Simulation summary

trigonal PdIr₂Si₂ (space group P-3m1) | HSE | bulk modulus 216 GPa